Computed values

With DFT (PBEsol), we obtain for GeAs2S2Te2 [#119] a volume of 23 Å³ per atom.

With DFT (PBE), we obtain for PbRe2O6 [#166] (-2.4% uniaxial strain along [0001]) (remark: doubtful) an energy relative to the unstrained cell of 10.46 meV/atom.

Calculations on WTiO4 [#65] with PBE+rVV10L (remark: doubtful: it includes the strain energy of another functional's geometry) yield a formation energy of -2.5 eV per atom.

Calculations on HfNbTi2O8 [#3] with DFT (PBEsol) yield a net magnetic moment of 0.0 μB per atom.

With DFT (PBEsol), we obtain for AgBiSeTe [#160] (-1.2% biaxial strain in the (11-20) plane) (remark: doubtful: the k-points may have missed a band edge, or a crossing of bands) a mean electron effective mass of 0.34 electron masses.

Calculations on ZrSi5C3Ge3 [#156] with DFT (PBEsol) yield a volume of 15 Å³ per atom.

Calculations on YInAl2N4 [#47] with DFT (PBEsol) yield a hole mass (harmonic mean over directions) of 0.566 m_e.

With MACE-MPA-0 (machine-learned potential), we obtain for delta2-molybdenum mononitride (-1.5% uniaxial strain along [1-100]) an energy relative to the unstrained cell of 3.802 meV/atom and a uniaxial stress, positive in tension of -8.232 GPa.

Calculations on Ga2Al3Sb5 [Cm] (-1.5% biaxial strain in the (001) plane) with PBEsol+D3 yield a mean electron effective mass of 0.05 electron masses.

Calculations on tetrataenite (NiFe) (+1.5% uniaxial strain along [001], other dimensions held) with EAM (force field) yield an energy relative to the unstrained cell of 2.932 meV/atom and a uniaxial stress, positive in tension of 5.852 GPa.

With DFT (PBEsol), we obtain for Ge2ZrTiO8 [#25] a volume of 11 Å³ per atom.

Calculations on c-hafnium(IV) oxide with revPBE yield a hole mass (harmonic mean over directions) of 0.730 m_e.

With DFT (PBE), we obtain for Sn3Ge2C [#156] a volume of 24 Å³ per atom.

Calculations on Ga2PAs [#156] (+4.5% biaxial strain in the (0001) plane, other dimensions held) with GFN1-xTB (tight binding) yield an energy relative to the unstrained cell of 39.46 meV/atom and a mean in-plane stress, positive in tension of 5.445 GPa.

With DFT (PBE), we obtain for Pd3Rh3SbBi5 [#8] (+1.2% uniaxial strain along [010]) a volume of 22 Å³ per atom.

With r2SCAN meta-GGA, we obtain for Cd7SSe3Te3 [#8] a density of states within about 0.4 eV of the Fermi level of 0.260 states/eV per atom.

Calculations on Li4VH4 [#87] with DFT (PBEsol) (remark: not the ground state) yield a volume of 9 Å³ per atom.

With PET-OMat-S (machine-learned potential), we obtain for RuIrSi4 [#166] a bulk modulus of 174 GPa.

With PET-OMat-S (machine-learned potential), we obtain for Au3Ag3Sn2 [Pm] (+3% shear strain between [001] and [010]) an energy relative to the unstrained cell of 0.211 meV/atom and a shear stress of 0.140 GPa.

Calculations on Cd4SSe3 [#8] with DFT (PBEsol) yield a mean electron effective mass of 0.07 electron masses.

With DFT (PBE), we obtain for VMoO5 [I4mm] (remark: doubtful) a formation energy of -2.0 eV per atom.

With r2SCAN meta-GGA, we obtain for Li2SnF6 [P-31m] (+1% uniaxial strain along [11-20]) a volume of 11 Å³ per atom.

With DFT (PBE), we obtain for SiGe [#8] a volume of 22 Å³ per atom.

Calculations on zinc-blende hafnium(IV) carbide [#216] with DFT (PBEsol) (remark: without LO-TO splitting) yield a highest zone-center phonon frequency of 562 cm⁻¹.